formula	symmetry	case	functional	computed energy band gap [eV]
Si2GeSn	No. 156	ε_biax = +2% in the (0001) plane, all other strains zero	PW91	0.00
LaYSc2O6	P-3m1	-1.5% biaxial strain in the (0001) plane	PBE0	5.65
In2GaAlAs4	No. 25	-2.4% (100) biaxial strain	SCAN	0.58
TaVSe5	No. 6	using the TaNbSe5 cell parameters	GGA-PBEsol	0.00
CuAlTi2O6	R3	+2.4% biaxial strain in the (0001) plane	GGA-PBEsol	1.03
β-RuNb	-	-	DFT-LDA	0.00
Cr3TaCN3	No. 156	-	r2SCAN meta-GGA	0.00
Sr2RuSnO6	No. 123	-	HSE06 hybrid DFT	0.00